DFT results

PBEsol run on LaRu₂AlInB [P4mm, no. 99] finished: electronic DOS in a window of about ±0.4 eV centered on the Fermi energy = 0.409 states/eV per atom, formation energy referenced to the P4/mmm phases of LaRu₂Al₂B and LaRu₂In₂B = -19.88 meV atom⁻¹
HSE06 run on Nb3Ru3GeSi2 [P-62m] finished: electronic DOS in a window of about ±0.4 eV centered on the Fermi energy = 0.454 states/eV per atom
PBEsol run on LaMnF₅ [C2/c, no. 15], Ca-on-La substitution, site fraction 1/4 (remark: not the ground state) finished: total magnetic moment per cell = 19 Bohr magnetons, maximum atom-resolved spin moment = 4.048 Bohr magnetons
MACE-MPA-0 (machine-learned potential) run on Sr₂UCu₂S₅ [C2/m, no. 12] finished: cell volume per atom = 22 Å3/atom
vdW-DF3-opt1 run on Na₂LaYS₄ [P2/m, no. 10] finished: calculated energy band gap = 2.3 eV
HISS run on Mn₃Fe, slab cut parallel to the (0001) plane, ~12 Å slab cut parallel to {0001} of the hexagonal parent structure, with Sn occupying the outermost Fe sites finished: E_vac − E_F = 4.5 eV
r2SCAN+D3(BJ) run on Ta₃W₂C₅ [Immm, no. 71], (010) face, film 6.6 angstroms in thickness finished: calculated energy band gap = 0.0 eV
MACE-MPA-0 (machine-learned potential) run on Fe₃CoNi₃ [R3m, no. 160] finished: lowest Γ-point phonon frequency excluding acoustic modes (imaginary reported as negative) = 54.41 cm⁻¹
PBEsol run on SrCo₄Ge₆, slab cut parallel to the (001) plane, ca. 8 Å thick, in the ordered crystal's own setting, outermost Ge sites occupied by Si (remark: doubtful: the gap is so narrow that the bands may be crossed or inverted) finished: calculated direct gap E_g,dir = 0.081 eV
HSEsol run on In2Ga3PAs4 [Imm2] finished: calculated energy band gap = 0.9 eV
r2SCAN run on RbScTe2 [R3m], Se substituting for Te (site 2 of 2), 1 in 14 finished: calculated widest band gap in the vicinity of the Fermi level = 1.286 eV, calculated occupied-unoccupied gap = 1.286 eV
HSE03 run on NiNbO₄ [C2/m, no. 12], (100) face, film 11.4 angstroms in thickness finished: E_vac − E_F = 7.0 eV
PBEsol run on Y₂CoZn [P4/mmm, no. 123], (110) face, film 4.8 angstroms in thickness finished: mean nearest-neighbour distance = 2.635 Å, height difference between the highest and lowest nuclei in the film = 2.531 Å, smallest interatomic separation = 2.553 Å
PBEsol run on La2FePd3As4 [C222], Zn substituting for Pd (4-fold site), 1 in 9 (remark: not the ground state) finished: electronic DOS in a window of about ±0.4 eV centered on the Fermi energy = 0.573 states/eV per atom, near-E_F spin polarization = -32.31 %, maximum atom-resolved spin moment = 2.047 Bohr magnetons
HISS run on MgZn₂WN₄ [I4̄2m, no. 121], (100) face, film 11.7 angstroms in thickness finished: IP = 6.9 eV
r2SCAN+SOC run on La₆Sc₃Pd₂Ir₁₀Sb₉ [P2, no. 3], two solute atoms far from each other (remark: doubtful: it includes the strain energy of another functional's geometry) finished: energy change ΔE on forming the pair from isolated defects = 0.293 eV
PBEsol run on A15 V₃Pt, Sb-on-Pt substitution, site fraction 1/8 finished: substitutional energy = 0.9 eV
HSE06@PBE run on ordered In₀.₇₅Ga₀.₂₅Se [Pm, no. 6], ultrathin sheet, layer count 1 (remark: doubtful) finished: CBM depth below vacuum = 4.1 eV
r2SCAN+D3(BJ) run on selenium disulfide [P1, no. 1], In-on-Se substitution (site 1 of 2), site fraction 1/12 (remark: doubtful) finished: total magnetic moment per cell = 0.998 Bohr magnetons
LDA run on Ti2SnN [R3m], (11-20) surface, 6.1 Å film (remark: doubtful: it includes the strain energy of another functional's geometry) finished: E_surf = 1.9 J m⁻²
r2SCAN run on Ga3NP2 [I-4m2], (100) surface, 3.6 Å film finished: E_surf = 0.6 J m⁻²
rVV10 run on vanadia [C2/m, no. 12], ultrathin sheet, layer count 1 finished: IP = 8.8 eV
rigid-ion Morse (force field) run on titanium orthosilicate [I4₁md, no. 109] finished: cell volume per atom = 9 Å3/atom
PBEsol run on CaPd₂PAs [I4mm, no. 107] finished: electronic DOS in a window of about ±0.4 eV centered on the Fermi energy = 0.398 states/eV per atom